Simulation summary

SrMgPt [Pnma], (100) surface, ending in Sr over Mg / r²SCAN / average surface stress (f_xx + f_yy)/2 (positive in tension): 1.5 N/m
Ba5As4 [Cmce], (001) slab, terminated by 2 Ba, with As beneath / r2SCAN+rVV10 / average surface stress (f_xx + f_yy)/2 (positive in tension): 0.2 N/m
Ti [Fmmm], (111) slab, Ti-terminated, with Ti beneath / r²SCAN / average surface stress (f_xx + f_yy)/2 (positive in tension): 0.6 N/m
Ca4BiPO [I4mm], (110) slab, terminated by half a layer of Ca, with Ca2BiPO beneath / r²SCAN / average surface stress (f_xx + f_yy)/2 (positive in tension): 0.5 N/m
Ag3SnP7 [P21/m], (100) slab, Ag2Sn-terminated, with 3 P beneath / r²SCAN / average surface stress (f_xx + f_yy)/2 (positive in tension): 0.0 N/m
δ-NiIn [Pm-3m], (111) surface, ending in half a plane of Ni over In / r²SCAN / average surface stress (f_xx + f_yy)/2 (positive in tension): 3.0 N/m
Ge5Te4Se [C2/m], (101) slab, Ge5Te4Se-terminated, with Ge5Te4Se beneath / r2SCAN+rVV10 / average surface stress (f_xx + f_yy)/2 (positive in tension): -0.9 N/m
D019 MoIr3, (10-11) slab, MoIr-terminated, with 2 Ir beneath / r²SCAN / average surface stress (f_xx + f_yy)/2 (positive in tension): 3.9 N/m
CaAgPO4 [Cmcm], (112) slab, O-terminated, with O beneath / r²SCAN / average surface stress (f_xx + f_yy)/2 (positive in tension): 1.4 N/m
Ta4Fe4Si7 [I4/mmm], (101) surface, ending in half a plane of Ta2Si2 over 2 Fe / r²SCAN / average surface stress (f_xx + f_yy)/2 (positive in tension): 3.0 N/m
CaPt2Al2 [I4/mmm], (001) slab, terminated by half a layer of Ca, with Pt beneath / r²SCAN / average surface stress (f_xx + f_yy)/2 (positive in tension): 0.3 N/m
Cd2Ge2AsP3 [C2], (100) slab, terminated by half a layer of P, with CdGe beneath / r²SCAN / average surface stress (f_xx + f_yy)/2 (positive in tension): 1.2 N/m
Ca2NiPtO6 [C2/m], (001) slab, terminated by half a layer of Ni, with O beneath / r²SCAN / average surface stress (f_xx + f_yy)/2 (positive in tension): -1.0 N/m
BaPtSi [P213], (100) slab, Si-terminated, with Ba beneath / r²SCAN / average surface stress (f_xx + f_yy)/2 (positive in tension): 0.5 N/m
NaAu(CN3S2)2·3H2O [P-1], (100) surface, ending in HO (out of NSHO2) over 2 H (out of N2H2), 2 N (out of N2H2), NSO (out of NSHO2) and N / r2SCAN+rVV10 / average surface stress (f_xx + f_yy)/2 (positive in tension): 0.0 N/m
Ho3CrB7 [Cmcm], (100) surface, ending in Ho3CrB7 over Ho3CrB7 / r²SCAN / average surface stress (f_xx + f_yy)/2 (positive in tension): 2.5 N/m
ScPtGa2 [Cmcm], (021) slab, Sc-terminated, with 2 Ga beneath / r²SCAN / average surface stress (f_xx + f_yy)/2 (positive in tension): 1.1 N/m
SrPt2Al2 [I4/mmm], (001) slab, terminated by half a layer of Sr, with Pt beneath / r²SCAN / average surface stress (f_xx + f_yy)/2 (positive in tension): 0.9 N/m
Zr5Te4 [I4/m], (100) slab, Te-terminated, with Zr beneath / r²SCAN / average surface stress (f_xx + f_yy)/2 (positive in tension): -0.2 N/m
Ti3MoC4 [R-3m], (01-18) slab, Ti3MoC4-terminated, with Ti3MoC4 beneath / r²SCAN / average surface stress (f_xx + f_yy)/2 (positive in tension): 3.6 N/m
CuAu3 [Pm-3m], (100) surface, ending in half a plane of Au over CuAu / r²SCAN / average surface stress (f_xx + f_yy)/2 (positive in tension): 1.9 N/m
Y2Mg3Ag2 [C2/m], (31-1) slab, Ag-terminated, with Y beneath / r²SCAN / average surface stress (f_xx + f_yy)/2 (positive in tension): 0.4 N/m
V8GaC4 [C2/m], (010) slab, V8GaC4-terminated, with V8GaC4 beneath / r²SCAN / average surface stress (f_xx + f_yy)/2 (positive in tension): -0.1 N/m
C22H24CuN4O4 [P-1], (111) slab, H-terminated, with half a layer of H, half a layer of H and NH beneath / r2SCAN+rVV10 / average surface stress (f_xx + f_yy)/2 (positive in tension): 0.0 N/m
MgMn(CO3)2 [R-3], (01-12) surface, ending in half a plane of O over half a plane of C2O2, half a plane of O and MgMn / r2SCAN+U / average surface stress (f_xx + f_yy)/2 (positive in tension): 1.0 N/m
Ti2In5 [P4/mbm], (110) slab, terminated by 2 In (out of TiIn2), with Ti (out of TiIn2) and 2 In beneath / r²SCAN / average surface stress (f_xx + f_yy)/2 (positive in tension): 1.9 N/m
C15 GdFe2 [Fd-3m], (111) slab, terminated by half a layer of Fe, with Gd beneath / r²SCAN / average surface stress (f_xx + f_yy)/2 (positive in tension): 2.6 N/m
Fe5B2 [Cmmm], (001) slab, terminated by half a layer of Fe, with Fe2B2 beneath / r²SCAN / average surface stress (f_xx + f_yy)/2 (positive in tension): 0.8 N/m
TiNiIrPt [Pmmm], (111) slab, TiNiIrPt-terminated, with TiNiIrPt beneath / r²SCAN / average surface stress (f_xx + f_yy)/2 (positive in tension): 2.6 N/m
Mn3AuN [Pm-3m], (110) slab, terminated by half a layer of Mn, with MnAuN beneath / r²SCAN / average surface stress (f_xx + f_yy)/2 (positive in tension): 0.4 N/m
Sr5Nb5O17 [Pnnm], (010) slab, O-terminated, with Sr beneath / r²SCAN / average surface stress (f_xx + f_yy)/2 (positive in tension): 0.0 N/m
SrGe2 [P-3m1], (01-11) surface, ending in Ge over Sr / r²SCAN / average surface stress (f_xx + f_yy)/2 (positive in tension): 1.4 N/m